r²SCAN+rVV10 gives Cs3InAs2 (P21/c) a rigidity modulus of 5 GPa and a Young's modulus of 14 GPa.